| crystal | space group | case | functional | remark | result |
|---|---|---|---|---|---|
| α-quartz SiO2 | P3221 | As on O's site, net spin 1 μB at charge +2 and 0 μB at charge +1, in a metastable form at charge +2 | DFT (r2SCAN) | the spin is unsure; a lower state was found; such values missed their lab check | effective phonon energy (charge +2, along the +2/+1 configuration coordinate) 18 meV; relaxation energy (charge +1, from the geometry of charge +2) 1.60 eV; Huang Rhys factor (charge +1, from the geometry of charge +2) 89; effective phonon energy (charge +1, along the +2/+1 configuration coordinate) 15 meV; emission width at 0 K (electron capture at charge +2) 0.57 eV |
| AlCl3 adsorbed on the Ir(111)(2×2)-O surface with O in fcc hollows at 1/4 ML | - | non-dissociative adsorption, θ = 0.98 nm⁻² | rev-vdW-DF2 | not checked against measurements | adsorption energy (against half a free Al2Cl6 molecule) -1.37 eV |
| Hf2Si2O5N2 in the amorphous state | - | reaction Si-N + H2O → Si-OH + H-N of one molecule with one Si-N bond, one typical site, r(Si–N) = 1.69 Å, CN of attacked Si = 2 O + 2 N, CN of leaving N = 3 Si, θ(Si–N–Si) = 120°, 151° from the reacting bond | PBE0-D3(BJ) on r2SCAN+rVV10 geometries | the same calculation in r2SCAN+rVV10 missed its lab check on reaction energies; a learned potential made the glass; other bonds change too; the search is unsure in glasses with a metal; the attacked bond doesn't fully break | reaction energy (from the free gas and the empty glass, negative if favourable) 0.96 eV |
| complexation equilibrium [Co(H2O)6]²⁺ + C3H2O4²⁻ ⇌ [Co(C3H2O4)(H2O)4] + 2 H2O in water | - | ligand, in any protonation state: malonate | PBE0-D3(BJ)/SMD//B3LYP-D4 with 12 explicit outer waters | the same calculation in ωB97M-V/SMD missed its lab check; the method's mean absolute error on like measurements is 2.2 log units | log10 of the binding constant at 25 °C 6.7 |
| CaMgSi2O6 in the amorphous state | - | reaction Mg-O + H2O → Mg-OH + H-O of one molecule with one Mg-O bond, at one 1.97 Å bond picked as typical, with the attacked Mg bonded to 6 O, and the leaving O to 1 Si, 1 Mg and 1 Ca at angles of 101° and 129° to the bond | PBE0-D3(BJ) on r2SCAN+rVV10 geometries | barely checked against measurements; a learned potential made the glass; other bonds change too; probably about 0.2 eV too low, to judge by coupled cluster on molecules; the search is unsure in glasses with a metal; includes the molecule's move from another atom, where it may react more easily; the attacked bond doesn't fully break | activation barrier (from the molecule's lowest state beside the bond) 1.39 eV |
| gas-phase reaction RuCl2(CO)3 → RuCl(CO)3 + Cl | - | - | a collision-limit estimate on CCSD(T)//PBE0-D3(BJ) with Lindemann falloff | not checked against measurements | log10 of an upper bound on the rate constant in s⁻¹ (300 °C, in 100 Pa of N2) -9.2 |
| CH3NC(CH3)NCH2* dissociation to CH3NC(CH3)NCH* + H* at the (10-15) surface of ruthenium | - | - | rev-vdW-DF2 | - | C-H distance in the transition state (breaking bond) 1.51 Å; magnitude of the transition state's imaginary frequency (rigid slab) 786 cm-1; net Bader charge on the adsorbate in the transition state -0.71 e; zero-point correction to the forward barrier -0.16 eV |
| amorphous SiBCN network in which 8% of the atoms are hydrogen (simulation cell Si28B24N54C8H10) | - | reaction Si-N + H2 → Si-H + H-N of one molecule with one Si-N bond, at one 1.9 Å bond picked for a low product, with the attacked Si bonded to 3 N and 1 C, and the leaving N to 1 B and 2 Si at angles of 103° and 154° to the bond, at the transition state | r2SCAN+rVV10 | the glass is a bond-switching model; other bonds change too | Bader charge of the attacked Si 2.70 e; Bader charge of the leaving N -2.15 e; Bader charge of the molecule's attacking H -0.08 e; Bader charge of the transferred H 0.02 e |
| gas-phase reaction TiCl3(OSiH3) → TiCl3 + OSiH3 | - | - | a collision-limit estimate on ωB97M-V//PBE0-D3(BJ) | not checked against measurements; unsure, as CCSD(T) disagrees | log10 of an upper bound on the high-pressure rate constant in s⁻¹ (200 °C) -29.0; log10 of an upper bound on the high-pressure rate constant in s⁻¹ (300 °C) -20.6; log10 of an upper bound on the high-pressure rate constant in s⁻¹ (400 °C) -14.8 |
| isolated neutral Mo–Hg atom pair | - | putative electronic ground state | scalar-relativistic r2SCAN | - | highest occupied orbital energy (0.4 Å apart) -3.56 eV; highest occupied orbital energy (0.45 Å apart) -3.36 eV; highest occupied orbital energy (0.5 Å apart) -3.62 eV; highest occupied orbital energy (0.6 Å apart) -3.73 eV; highest occupied orbital energy (0.7 Å apart) -4.10 eV; highest occupied orbital energy (0.8 Å apart) -3.87 eV |
| free-standing (101) slab of tetragonal (P42/nmc) Hf0.5Zr0.5O2 with 2 cation layers | - | orientation given in the axes of a 3.6 × 3.6 × 5.2 Å cell, Hf planes alternating with Zr planes, both faces clean | r2SCAN+rVV10 | not checked against measurements | surface energy (mean of both faces) 1.43 J/m2; energy relative to the bulk monoclinic (P21/c) phase 1103.5 meV per cation; energy of the crystal that it was cut from relative to the bulk monoclinic (P21/c) phase 94.9 meV per cation; magnitude of the difference between its faces' vacuum levels 0.04 eV |
| uncovered (111) face of copper | - | P atom (bonded to 4 Cu of the surface) of reacted PCl3 (split into P (on Cu) and 3 × Cl (on Cu)), adsorbed at an areal density of 1.14/nm² | r2SCAN ΔSCF on r2SCAN+rVV10 geometries | not checked against measurements; other products may be lower | core-level P 2p3/2 binding-energy shift (relative to P bonded to 3 Cl in gaseous PCl3, after adding the adsorbate-free surface's work function) -7.26 eV; initial-state part of the P 2p3/2 shift (relative to P bonded to 3 Cl in gaseous PCl3, after adding the adsorbate-free surface's work function) -3.10 eV; final-state (screening) part of the P 2p3/2 shift (relative to P bonded to 3 Cl in gaseous PCl3, after adding the adsorbate-free surface's work function) -4.16 eV |